Computed values

1. Zr2RuPt5 (Pbam): DFT (r2SCAN) states at Fermi level with spin-orbit coupling 0.59 per eV per atom, cohesive energy with spin-orbit coupling 6.34 eV/atom
2. Sr3Au2In3 (Cmcm): DFT (r2SCAN) absorption of a small sphere in water (400 to 700 nm) 25 μm²/μm³, absorption of a small sphere in water (700 to 1350 nm) 7.3 μm²/μm³
3. LaScPt2Cu (I-4m2): DFT (r2SCAN) resistivity times mean free path along worst axis 18.8 ×10⁻¹⁶ Ω m²
4. Sr2Pt6SiAs (R-3m): DFT (r2SCAN) states at Fermi level with spin-orbit coupling 0.36 per eV per atom
5. TaCo4Rh (F-43m): DFT (r2SCAN) bulk modulus 231 GPa
6. Ba8RhAgAu2 (P2/m): DFT (r2SCAN) volume 47.6 Å³ per atom
7. ScRh2Ga (Fm-3m): DFT (r2SCAN) interband ε2 (0.5 eV) 42, interband ε2 (0.75 eV) 46, interband ε2 (1 eV) 40, interband ε2 (1.25 eV) 32, interband ε2 (1.5 eV) 26, interband ε2 (2 eV) 19
8. Mg3Au2Ga (P4/mmm): DFT (r2SCAN) bulk modulus 74 GPa
9. CrNi5Zn4 (P4/mmm): DFT (r2SCAN) mean Bader charge (Cr) 0.68 e, mean Bader charge (Ni) -0.31 e, mean Bader charge (Zn) 0.22 e
10. TlEuPS4 (Pnma): r2SCAN+rVV10 field gradient Vzz (Tl) 4.53 ×10²¹ V/m², field gradient's asymmetry (Tl) 0.68, field gradient Vzz (Eu) -8.01 ×10²¹ V/m², field gradient's asymmetry (Eu) 0.46, quadrupole coupling size (Eu) 175 MHz, highest NQR line (Eu) 50.5 MHz
11. LuZn3As3 (P6_3/mmc): DFT (r2SCAN) nearest neighbours (Zn–As) 2.36 Å, nearest neighbours (Lu–As) 2.88 Å
12. Na2MnGeF6 (R3): r2SCAN+U electron mass (in the ab plane) 0.86 m_e, electron mass (along c) 1.1 m_e
13. Y8As3TeSe4 (R-3m): r2SCAN+rVV10 nearest neighbours (Y–Se) 2.81 Å, nearest neighbours (Y–As) 2.85 Å, nearest neighbours (Y–Te) 3.02 Å
14. Ba8Bi5S (I-4): r2SCAN+rVV10 electrons per atom (filled shells, S 3p) 5.4, band centre from the Fermi level (filled shells, S 3p) -2.48 eV
15. Sc4NiRh2Ag (R-3m): DFT (r2SCAN) states at the Fermi level per eV per atom of its element (Sc 3d) 0.50, states at the Fermi level per eV per atom of its element (Ni 3d) 0.41, states at the Fermi level per eV per atom of its element (Rh 4d) 0.39, states at the Fermi level per eV per atom of its element (Ag 4d) 0.079
16. K4CeAc3S8 (R-3m): r2SCAN+rVV10 electrons per atom (filled shells, Ac 5f) 0.4, band centre from the valence band top (filled shells, Ac 5f) -2.81 eV, electrons per atom (filled shells, S 3p) 4.8, band centre from the valence band top (filled shells, S 3p) -2.78 eV